| Formula | Space group | System | experiment | Functional | Remark | Computed energy gap [eV] |
|---|---|---|---|---|---|---|
| tetragonal tantalum borate | I4$_{1}$/amd | - | - | HSE06 | - | 5.25 |
| rhombohedral Cd1 Hg1 Te2 | R3m | - | - | HSE06 | - | 0.59 |
| walstromite (BaCa$_{2}$Si$_{3}$O$_{9}$) | - | - | - | HSE06 | - | 6.58 |
| monoclinic Al3 N4 Y1 | Cm | - | - | evGW0 | - | 4.24 |
| elpasolite Cs$_{2}$KInF$_{6}$ | - | - | - | HSE06 | - | 7.82 |
| orthorhombic Cr1 F6 In3 | Pnnm | - | - | r2SCAN+U | - | 1.74 |
| orthorhombic In1 La3 O6 | Cmc2$_{1}$ | - | - | HSE06 | - | 4.28 |
| trigonal As2 Ce1 Li2 | P$\bar{3}$m1 | - | - | r²SCAN | - | 0.77 |
| monoclinic Cu2 Se2 Sn1 Te2 Zn1 | C2 | - | - | HSE06 | - | 0.59 |
| hexagonal Al2 Ba5 O13 Y2 Zr1 | P6$_{3}$/mmc | - | - | r²SCAN | - | 2.98 |
| hexagonal P1 Sr1 | P$\bar{6}$2m | - | - | HSE06 | - | 1.14 |
| MgSeO3 | Pnma | - | - | HSE06 | - | 5.61 |
| trigonal H4 Mg3 O5 | P$\bar{3}$m1 | - | - | HSE06 | - | 5.84 |
| tetragonal Ca4 Sb2 Te1 | I$\bar{4}$2d | - | - | GW (G0W0@HSE06) | - | 2.33 |
| trigonal Ge1 In1 Te3 | P$\bar{3}$1m | - | - | HSE06 | - | 1.05 |
| rhombohedral C2 Ti1 V2 | R$\bar{3}$m | - | - | r²SCAN | - | 0.00 |
| monoclinic Pm1 Se3 Tl3 | P2$_{1}$/m | - | - | HSE06 | 4f levels left out | 1.45 |
| rhombohedral C2 Fe1 Mg1 O6 | R$\bar{3}$ | - | - | HSE06 | - | 3.73 |
| 1T-zirconium(IV) sulfide | P$\bar{3}$m1 | without spin polarization | ZrS2 (C6, P-3m1): band gap 1.68 eV (indirect) | r2SCANh | - | 1.93 |
| tetragonal barium sulfate | I4$_{1}$/amd | - | - | HSE06 | - | 7.74 |
| cubic beryllium telluride | F$\bar{4}$3m | start: r²SCAN | band gap 2.8 eV | GW (G0W0@r2SCAN) | - | 3.23 |
| hexagonal scandium oxysulfide | P6$_{3}$/mmc | - | - | GW (G0W0@HSE06) | - | 4.13 |
| monoclinic As1 S2 | P2$_{1}$ | - | - | G0W0 with spin-orbit coupling | - | 2.36 |
| orthorhombic Bi2 O5 Zn1 | Pbca | - | - | HSE06 | - | 1.40 |
| cristobalite-type BAsO4 | I-4 | - | - | G0W0 with spin-orbit coupling | - | 8.26 |
| trigonal Mg1 Te5 Zn4 | P3m1 | - | - | HSE06 | - | 2.27 |
| monoclinic Ga1 Te2 Y3 | C2/m | - | - | HSE06 | - | 0.00 |
| monoclinic Ca1 O12 Sr3 Ti4 | C2 | - | - | HSE06 | - | 3.62 |
| α-strontium cyanamide | - | - | - | r²SCAN | - | 4.01 |
| ilmenite-type LiAsO3 | R-3 | - | - | HSE06 | - | 5.85 |
| monoclinic Cs2 O2 S1 Si1 | C2/m | - | - | HSE06 | - | 4.76 |
| triclinic Mg1 O3 V1 | P$\bar{1}$ | - | - | HSE06 | - | 3.00 |